We ran optB86b-vdW on r²SCAN geometries on Sc migration by the vacancy mechanism in TiB2 in P6/mmm (on Ti's site, paired with a vacancy of Ti) (remark: the same calculation in r2SCAN missed its lab check; may not be converged with the cell's size) and found that its activation energy of diffusion at a fixed vacancy concentration is 6.05 eV.

When the reaction intermediate for aqueous-phase cleavage of Si-O in SiH$_{2}$(GeH$_{3}$)-OH by HF together with H$_{3}$O⁺, as a cluster model of SiGe (3 further explicit waters, etchant at 1 mol/L, its parts already together, associative path; at this point: adduct) is calculated with ωB97M-V/SMD//B3LYP-D4, the Wiberg bond order (WBO) of the silicon–oxygen bond to the leaving group is 0.20, the IAO net charge q(Si) of the central atom is 0.94 e, the leaving O atom charge (IAO) is -0.75 e and the WBI(Si–F, new bond) is 0.52.